DFT results

When Li-doped ZnO in the planar-constrained layered hexagonal phase (8.33% cation substitution, compensating vacancies at 4.17% of O sites) (stress-free, one quasi-random Zn44Li4O46 cell) is calculated with r2SCAN+rVV10 (remark: not checked against measurements), the unit-cell dimension a is 3.423 angstrom and the cell parameter c is 4.380 angstrom.

We ran LDA on rescaled PBEsol geometries on the A step (close-packed, with a square microfacet) on the (111) surface of Pt in Fm-3m (unreconstructed, one layer high) (remark: the same calculation in r2SCAN+rVV10 missed its lab check) and found that its step line energy normalized to that of the B step (close-packed, triangular microfacet) is 1.28 and its step formation energy β per unit length extrapolated to infinite terrace width from 6.4–13.6 Å wide terraces is 139.5 meV/Å.